With DD-PBE0, we obtain for a substitutional Nb impurity at the Re site in rhombohedral SrReF6 (space group R-3) (1 out of 4) a computed gap between filled and empty levels of 5.625 eV, a net spin moment of the cell of 10 μB and a largest spin moment on one atom of 2.880 μB.
With r²SCAN+D3(BJ)-ATM, we obtain for Ca substituting for Nb in LiNbO2 (space group P63/mmc) (1 in 8) a computed gap between filled and empty levels of 0.000 eV.
With hybrid DFT (HSE06), we obtain for a substitutional Sb impurity at the Te site (site 3 of 4) in a sheet of Hf5Se6Te4 (1 out of 8) a computed gap between filled and empty levels of 0.000 eV.
Calculations on a substitutional Au impurity at the In site (site 2 of 2) in rhombohedral InSe (12.5% Au substitution) with DD-RSH-CAM yield a computed gap between filled and empty levels of 0.673 eV.
Calculations on a substitutional Ga impurity at the Hg site in trigonal Mg2CdHgTe4 (space group P3m1) (1 out of 4) with hybrid DFT (HSE06) yield a computed gap between filled and empty levels of 0.000 eV.
Calculations on a substitutional Ge impurity at the P site (site 4 of 4) in trigonal Ga6P4AsSb (space group P3m1) (1 out of 16) with hybrid DFT (HSE06) yield a computed gap between filled and empty levels of 0.000 eV.
Calculations on a substitutional Bi impurity at the Pb site (site 1 of 3) in monoclinic Pb3Sn3Se2Te4 (space group Cm) (1 out of 9) with DFT (PBEsol) yield a computed gap between filled and empty levels of 0.000 eV.
With optB88-vdW, we obtain for the neutral W vacancy in 2H-WTe2 (periodic cell with 24 atoms) a computed gap between filled and empty levels of 0.000 eV.